formula; system; theory; remark; result
Si (001) 2x1 (clean surface); reaction SiH3Cl(g) → SiH2Cl* + H* (dissociative adsorption) at facing atoms of two dimer rows (bare Si and bare Si), 2.36 nm² cell; r2SCAN+rVV10; -; "ZPE(TS) − ZPE(adsorbed reactants) -0.02 eV; ZPE correction to the TS energy (relative to separated reactants) 0.00 eV; ΔZPE_ads (pre-reaction state) 0.02 eV; zero-point correction to the reaction energy (from the separated reactants to the product) 0.03 eV"
amorphous SiO2 with 4.1 OH per nm²; reaction O-H* + SiMe3(NMe2) → O-SiMe3* + HNMe2 (first ligand exchange), 1.45 nm² cell; r2SCAN+rVV10; "one patch of a glass that a learned potential made; the saddle covers only a later part of the step"; "ΔE_ZPE for the forward barrier, measured from the beginning of the path 0.00 eV; ZPE correction to the transition state energy, referenced to the separated reactants 0.03 eV"